First-principles data

Calculations on thermal (plasma-free) ALD of Mo on Mo(110), MoCl4 + (CH3)2NNH2 chemistry (doses: 10 Pa for 2 s then 100 Pa for 10 s, with 5 s purges) with a mean-field microkinetic model on RPBE//rev-vdW-DF2 (worse than guessing on published processes) (remark: this model missed its lab check; no growth of Mo; that may be false, as this functional puts deposition too far uphill) yield a net per-cycle Mo growth at 100 °C of 0.00 atoms/nm², a net per-cycle Mo growth at 200 °C of 0.00 atoms/nm² and a net per-cycle Mo growth at 300 °C of -0.030 atoms/nm².